r2SCAN meta-GGA gives Rh3NiSr2Sb4 (P-4m2, No. 115) a mean Bader basin volume (Sr) of 18.7 Å³, a mean Bader basin volume (Ni) of 16.6 Å³, a mean Bader basin volume (Rh) of 22.3 Å³ and a mean Bader basin volume (Sb) of 24.6 Å³. r2SCAN meta-GGA gives Y4PTeS2 (P2/m, No. 10) a mean Bader basin volume (Y) of 15.8 Å³, a mean Bader basin volume (P) of 31.2 Å³, a mean Bader basin volume (Te) of 37.3 Å³ and a mean Bader basin volume (S) of 28.6 Å³. r2SCAN meta-GGA predicts that Ti2Ta (P6/mmm) has a mean Bader basin volume (Ti) of 13.5 Å³ and a mean Bader basin volume (Ta) of 25.9 Å³. r2SCAN meta-GGA predicts that Ni2SrAs2 (P4/nmm, No. 129) has a mean Bader basin volume (Sr) of 16.9 Å³, a mean Bader basin volume (Ni) of 13.9 Å³ and a mean Bader basin volume (As) of 20.6 Å³. r2SCAN meta-GGA predicts that CuAu3Ga2 (Pmmn) has a mean Bader basin volume (Cu) of 12.2 Å³, a mean Bader basin volume (Au) of 20.0 Å³ and a mean Bader basin volume (Ga) of 12.9 Å³. r2SCAN meta-GGA gives Ga2AuMg2 (C2/m, No. 12) a mean Bader basin volume (Mg) of 6.7 Å³, a mean Bader basin volume (Au) of 33.9 Å³ and a mean Bader basin volume (Ga) of 22.8 Å³. r2SCAN meta-GGA gives Ga4Au5Ba2 (Fmmm, No. 69) a mean Bader basin volume (Ba) of 27.8 Å³, a mean Bader basin volume (Au) of 26.2 Å³ and a mean Bader basin volume (Ga) of 17.3 Å³. r2SCAN+rVV10 predicts that RbAuI2Br2 (P21/c) has a mean Bader basin volume (Rb) of 29.3 Å³, a mean Bader basin volume (Au) of 23.5 Å³, a mean Bader basin volume (I) of 44.1 Å³ and a mean Bader basin volume (Br) of 36.6 Å³. r2SCAN meta-GGA gives Sr2Ag4ZnSn3 (P-4m2) a mean Bader basin volume (Sr) of 20.7 Å³, a mean Bader basin volume (Ag) of 24.7 Å³, a mean Bader basin volume (Zn) of 19.8 Å³ and a mean Bader basin volume (Sn) of 28.4 Å³. r2SCAN meta-GGA gives Ga3Pt4Ca2Sb (P-4m2, No. 115) a mean Bader basin volume (Ca) of 13.9 Å³, a mean Bader basin volume (Pt) of 25.9 Å³, a mean Bader basin volume (Ga) of 14.6 Å³ and a mean Bader basin volume (Sb) of 21.6 Å³. r2SCAN meta-GGA predicts that SnNi2Mg3 (Fd-3m, No. 227) has a mean Bader basin volume (Mg) of 7.7 Å³, a mean Bader basin volume (Ni) of 27.7 Å³ and a mean Bader basin volume (Sn) of 23.1 Å³. r2SCAN meta-GGA predicts that GaBa2F8 (P-1, No. 2) has a mean Bader basin volume (Ba) of 22.9 Å³, a mean Bader basin volume (Ga) of 6.4 Å³ and a mean Bader basin volume (F) of 13.6 Å³. r2SCAN meta-GGA predicts that Ga7Au4Ca3 (C2/m, No. 12) has a mean Bader basin volume (Ca) of 13.6 Å³, a mean Bader basin volume (Au) of 26.9 Å³ and a mean Bader basin volume (Ga) of 17.9 Å³. r2SCAN+U gives PdCo2K2O6 (C2/m, No. 12) a mean Bader basin volume (K) of 17.2 Å³, a mean Bader basin volume (Co) of 7.5 Å³, a mean Bader basin volume (Pd) of 11.1 Å³ and a mean Bader basin volume (O) of 12.2 Å³. r2SCAN meta-GGA gives Cu6Ge5 (C2/c, No. 15) a mean Bader basin volume (Cu) of 12.3 Å³ and a mean Bader basin volume (Ge) of 17.7 Å³. r2SCAN meta-GGA predicts that YK2IO6 (Fm-3m, No. 225) has a mean Bader basin volume (K) of 16.9 Å³, a mean Bader basin volume (Y) of 12.3 Å³, a mean Bader basin volume (I) of 8.1 Å³ and a mean Bader basin volume (O) of 14.2 Å³.